According to r2SCAN meta-GGA, trigonal indium gallium nitride (In2GaN3) (P-3m1) (5 GPa) has a lattice constant a of 3.170 Å, a lattice constant c of 7.798 Å, a density of 8.353 g/cm³, a mean distance to the nearest neighbour of 2.222 Å, a shortest distance from In to its first shell of neighbours of 2.280 Å and a longest distance from In to its first shell of neighbours of 2.296 Å. At the HSE06 hybrid DFT level, tetragonal W-Ru compound WRu3 (I4/mmm) (remark: without LO-TO splitting) shows a highest zone-center phonon of 223 cm-1. According to MACE-MPA-0 (machine-learned potential), tetragonal lutetium gold oxide (Lu2AuO2) (I4/mmm) (remark: doubtful: it relaxed to a cell whose proportions differ from the given one's by over 8%; without LO-TO splitting) has a highest zone-center phonon of 499 cm-1. At the DFT (PBEsol) level, triclinic cadmium magnesium zinc sulfide (Cd2MgZn3S6) (P1) shows a volume of 21.4 Å³/atom. According to PET-MAD-S 1.6 (machine-learned potential), rhombohedral yttrium tungsten oxide (Y6WO12) (R-3) (uniaxial strain ε = -2.4% along [0001]) (remark: without LO-TO splitting) has a highest zone-center phonon of 803 cm-1. According to SevenNet-l3i5 (machine-learned potential), trigonal sodium magnesium silver fluoride (NaMgAgF6) (P312) (remark: without LO-TO splitting) has a highest zone-center phonon of 410 cm-1. According to rev-vdW-DF2, monoclinic silver metaborate (AgBO2) (C2/c) (remark: without LO-TO splitting) has a highest zone-center phonon of 1206 cm-1. According to DFT (PBEsol), RuCu3Al4 (P4/mmm) has a formation energy of -0.36 eV/atom.